With HSE, we obtain for La2AsSb [#194] an electronic density of states near the Fermi level (within about 0.2 eV) of 0.076 states/eV per atom.
Calculations on a sheet of W3MoS8 [Pm] (2 layers) with rev-vdW-DF2 (remark: doubtful) yield an ionization potential of 5.60 eV.
With PET-OMat-S (machine-learned potential), we obtain for a NiPdCo4(11-20) slab [#156] (7.6 Å film) a surface energy σ of 2.14 J/m2.
Calculations on an InPtMg2Sr(100) slab [#107] (8.7 Å film) with r2SCAN+SOC yield an electronic density of states near the Fermi level (within about 0.2 eV) of 0.569 states/eV per atom.
With HSE, we obtain for the Sn_Al defect in hexagonal cesium tetrafluoroaluminate (1 in 6) a calculated max. energy gap near EF of 4.367 eV, a calculated occupied-unoccupied gap of 1.823 eV, a total magnetic moment per cell of 1 Bohr magnetons and a largest local magnetic moment (spin contribution) of 0.239 Bohr magnetons.
With GGA-PBEsol, we obtain for the Hg_In defect (site 3 of 3) in GaIn6YN8 [#111] (1 in 12) a calculated occupied-unoccupied gap of 0.000 eV.
Calculations on a 2D sheet of Ga3In3S2Te4 [#8] (1 layer) with HSE06+D3 yield a calculated smallest direct gap of 2.058 eV.
Calculations on IrRhZnSn [F-43m] with GGA-PBEsol yield a calculated energy gap of 0.00 eV.